Simulation summary

RPBE//rev-vdW-DF2 run on molybdenum (111) surface with adsorbed BH, periodic surface cell of 1.2 square nanometres (remark: at best metastable in rev-vdW-DF2; a forced packing, past saturation) finished: integral formation energy per adsorbate at 23.3 nm⁻², BH₃(g)/H₂(g) references = -1.03 eV